Computed values

α-quartz GeO2, boron-for-germanium substitution (B_Ge), spin state with total moment 1 μB for defect charge 0 and 0 μB for defect charge -1 by DD-r2SCAN (remark: such values missed their lab check) -> Eem^vert (e⁻ capture, initial q = 0) 1.99 eV, vertical excitation energy from the defect level to the CBM, initial charge state -1 5.98 eV, Eem for hole capture at q = -1 (vertical, if radiative) 1.84 eV, vertical optical transition energy for hole ionization at q = 0 5.84 eV
c-Si, nitrogen-carbon pair (N_Si–C_i), spin state with total moment 0 μB for defect charge +1 and 1 μB for defect charge 0 by HISS (remark: such values missed their lab check) -> Eem^vert (e⁻ capture, initial q = +1) 0.61 eV, vertical excitation energy from the defect level to the CBM, initial charge state 0 1.09 eV, Eem for hole capture at q = 0 (vertical, if radiative) 0.34 eV, vertical optical transition energy for hole ionization at q = +1 0.82 eV